DFT results

r2SCAN predicts that an In atom (neighbours O at 2.03, 2.09, 2.10, 2.16 and 2.37 Å; nearest metal In at 3.09 Å; 2.66 Å from the defect) at interstitial H (charge +1; as a hydroxyl; nearest metals In at 2.6 Å, In at 2.6 Å, In at 2.7 Å, In at 2.8 Å and Zn at 3.5 Å) in non-crystalline In–Ga–Zn oxide with [In]:[Ga]:[Zn] = 5:1:6 (remark: such values missed their lab check, which had only other elements; a learned potential made the glass; includes a lasting rearrangement of the glass) has a quadrupole coupling constant C_Q of ¹¹⁵In of -268 MHz and a ηQ of 0.49. r2SCAN predicts that an In atom (with a share of the trapped electrons; neighbours O at 2.14, 2.18 and 2.24 Å; nearest metal Zn at 2.94 Å; 2.59 Å from the defect) at interstitial H (charge -1; as a hydroxyl; nearest metals Zn at 2.4 Å, In at 2.6 Å, In at 2.6 Å, Zn at 2.8 Å and In at 3.2 Å) in InGaZnO₄ in the amorphous phase (remark: such values missed their lab check, which had only other elements; a learned potential made the glass; it may ionize in a larger cell; metals trap two of the electrons, and in HSE06 such forms are almost never as stable as charge +1; includes a lasting rearrangement of the glass) has a quadrupole coupling constant C_Q of ¹¹⁵In of 186 MHz and a ηQ of 0.78.